Calculated properties

crystal	symmetry	theory	remark	ΔEf [eV/atom]
KNaAu2Se2	Amm2	r2SCAN+D3(BJ)	-	-0.7
Pt3Sb	P63/mmc	WC	doubtful: it includes the strain energy of another functional's geometry	-0.1
SrCaAl2Si2O8F2	C2	mBEEF	-	-3.4
HfPt5	Cmmm	rev-vdW-DF2	doubtful: it includes the strain energy of another functional's geometry	-0.8
KLi2P	R3m	PBEsol	-	-0.5
RuWO5	I4mm	r2SCAN	doubtful	-1.5
YAu2Ge2	I4/mmm	optB88-vdW	-	-0.4
MgAgInSn	Cm	HSE06	doubtful: it includes the strain energy of another functional's geometry	0.0
MgSnO3	P21/m	r2SCAN+D3(BJ)	-	-2.1
stannite Cu2ZnSiS4	I-42m	r2SCAN+SOC	-	-0.7
Nb4Co	Fmmm	HSE06	-	0.1
Zr2Zn3In	Pmm2	PBEsol	-	-0.3
LiNbIrIn	F-43m	PET-OMat-S (machine-learned potential)	-	-0.4
BSe	Fm-3m	vdW-DF3-opt2	doubtful: it includes the strain energy of another functional's geometry	0.9
AuCoP	P4/nmm	PBEsol	-	-0.2
Sc2In2Ga3N7	R3m	PET-OMat-S (machine-learned potential)	-	-0.5
HfZr4Ag	P4/mmm	PET-MAD-S 1.6 (machine-learned potential)	-	0.0
LiZn2ScSe4	I-42m	optB88-vdW	doubtful: it includes the strain energy of another functional's geometry	-1.1
Mg3HgZn4Te8	P3m1	r2SCAN+rVV10	doubtful: it includes the strain energy of another functional's geometry	-0.6
Sn5Ge4Si3	P3m1	HSE06	doubtful: it includes the strain energy of another functional's geometry	0.1
CuInSSe	I212121	PBEsol	-	-0.5
CaNi2B2	C2/c	MACE-MPA-0 (machine-learned potential)	-	-0.4
HfTaGa	Fmmm	optB88-vdW	doubtful: it includes the strain energy of another functional's geometry	-0.4
Zr3WO8	P1	PBEsol	-	-3.0